Calculated properties

film of monoclinic SrGeO3(11-1) on orthorhombic K2S3(010) by r²SCAN+rVV10 with HSE06 band edges => valence band offset ΔEv (positive if lower in the substrate) -2.76 eV, conduction band offset ΔEc (positive if lower in the substrate) 0.139 eV